DFT results

formula	system	theory	remark	NQCC C_Q for ¹⁷O [MHz]	EFG tensor asymmetry
amorphous InGaZnO4	O atom (neighbours Zn at 2.10 Å (which has 4 O), In at 2.11 Å (4 O), In at 2.28 Å (5 O), In at 2.42 Å (5 O); 2.45 Å from the defect) at an O vacancy (charge 0; the missing O was bonded to 3 In; nearest metals In at 1.7 Å, In at 1.8 Å, In at 2.1 Å, Zn at 3.1 Å and In at 3.2 Å)	HSE06 on r²SCAN geometries	such values missed their lab check; a learned potential made the glass	4.78	0.05